First-principles data

According to DFT-r2SCAN, NiRhZnGa (Pmmm, orthorhombic) has an atomic volume of 12.7 Å³/atom. At the DFT-HSE06 level, C14H10CuO4 (P2_1/c, monoclinic) shows a calculated E_gap of 3.01 eV.